Simulation summary

Task: estimate the optB86b-vdW on r²SCAN geometries result for interstitial Be in TiN (Fm-3m) (remark: not checked against measurements).
Answer: dissolution energy of Be, referenced to bulk Be 3.70 eV

Task: estimate the optB86b-vdW on r²SCAN geometries result for iridium replacing vanadium in V2N (P-31m) (chemical-potential range limited by precipitation of the pure elements or by vacancies forming spontaneously, without other compounds as competing phases) (remark: not checked against measurements).
Answer: Ir impurity formation energy in the V-rich limit, referenced to bulk Ir 2.68 eV and Ir impurity formation energy in the N-rich limit, referenced to bulk Ir 1.04 eV

Q: What does RPBE on rescaled r²SCAN geometries give for interstitial chlorine in ZrSi2 (Cmcm) (preferred site, Cl chemical potential from Cl2(g)) (remark: not checked against measurements)?
A: The E_sol (no ZPE) is 4.09 eV and the heat of solution with the ZPE correction calculated in r2SCAN is 4.12 eV.

Task: estimate the DFT-r2SCAN result for interstitial iron in NbB2 (P6/mmm) (remark: not checked against measurements; the ideal crystal is unstable in this method; it pushes an atom of B off its site).
Answer: dissolution energy of Fe, referenced to bulk Fe 5.38 eV

Q: What does optB86b-vdW on r²SCAN geometries give for platinum replacing niobium in NbC (Fm-3m) (remark: not checked against measurements)?
A: The solution energy of Pt relative to bulk Pt and bulk Nb is 5.00 eV.

Task: estimate the PBEsol on r²SCAN geometries result for Sb on Nb's site in NbN (P-6m2) (rich limits set by the pure elements or spontaneous vacancies, ignoring other compounds) (remark: not checked against measurements).
Answer: Sb impurity formation energy in the Nb-rich limit, referenced to bulk Sb 5.35 eV and Sb impurity formation energy in the N-rich limit, referenced to bulk Sb 2.69 eV

Task: estimate the DFT-r2SCAN result for niobium replacing silicon in TiSi (Pnma) (chemical-potential range limited by precipitation of the pure elements or by vacancies forming spontaneously, without other compounds as competing phases) (remark: not checked against measurements).
Answer: Nb impurity formation energy in the Ti-rich limit, referenced to bulk Nb 1.75 eV and Nb impurity formation energy in the Si-rich limit, referenced to bulk Nb 3.36 eV

Task: estimate the PBEsol on rescaled r²SCAN geometries result for one P atom captured by the Ti monovacancy in Ti2N (P42/mnm) (P in a Ti vacancy surrounded by 5 Ti and 1 N, N host atoms displaced from ideal sites, vacancy creation included, P supplied by PH3 decomposition to H2, removed Ti to pure Ti) (remark: not checked against measurements).
Answer: E_sol (no ZPE) 3.23 eV and heat of solution with the ZPE correction calculated in r2SCAN 3.06 eV

Task: estimate the r²SCAN on r²SCAN+rVV10 geometries result for one He atom in GeSe in non-crystalline form (lowest-energy site in one cell, centered 2.75 Å from the nearest atom of the pristine glass, shortest contact He–Se 2.82 Å) (remark: not checked against measurements; a learned potential made the glass).
Answer: insertion energy (from the gas phase, negative when bound) 0.23 eV

Q: What does DFT-r2SCAN give for titanium replacing zirconium in ZrB2 (P6/mmm) (chemical-potential range limited by precipitation of the pure elements or by vacancies forming spontaneously, without other compounds as competing phases) (remark: not checked against measurements; may not be converged with the cell's size)?
A: The Ti impurity formation energy in the Zr-rich limit, referenced to bulk Ti is 0.29 eV and the Ti impurity formation energy in the B-rich limit, referenced to bulk Ti is -2.91 eV.

Task: estimate the RPBE on r²SCAN geometries result for gallium replacing titanium in TiSi2 (Cmcm) (remark: not checked against measurements).
Answer: solution energy of Ga relative to bulk Ga and bulk Ti 4.34 eV

Task: estimate the HSE06 on r²SCAN geometries result for an extra Sr atom in porous organosilicate glass (SiCOH) with two methyl groups to three Si (charge 0, mean over cells' lowest sites) (remark: not checked against measurements; the glass is a bond-switching model).
Answer: solution energy relative to an isolated Sr atom -1.29 eV

Task: estimate the DD-PBE0 on r²SCAN geometries result for interstitial Ni in amorphous Al2SiO5 (charge state -1, EF at midgap, averaged over the lowest-energy site of each cell) (remark: not checked against measurements; a learned potential made the glass).
Answer: solution energy relative to an isolated Ni atom 0.68 eV

Task: estimate the optB86b-vdW on r²SCAN geometries result for Zn on N's site in Ta2N (P-31m) (the lowest of the inequivalent sites) (remark: not checked against measurements).
Answer: Zn impurity formation energy, referenced to bulk Zn and N2 6.83 eV

Q: What does DFT-r2SCAN give for indium replacing silicon in Ni2Si (Pnma) (chemical-potential range limited by precipitation of the pure elements or by vacancies forming spontaneously, without other compounds as competing phases) (remark: not checked against measurements)?
A: The In impurity formation energy in the Ni-rich limit, referenced to bulk In is 0.30 eV and the In impurity formation energy in the Si-rich limit, referenced to bulk In is 1.88 eV.

Task: estimate the optB86b-vdW on r²SCAN geometries result for potassium replacing titanium in Ti2AlC (P63/mmc) (remark: not checked against measurements).
Answer: solution energy of K relative to bulk K and bulk Ti 6.08 eV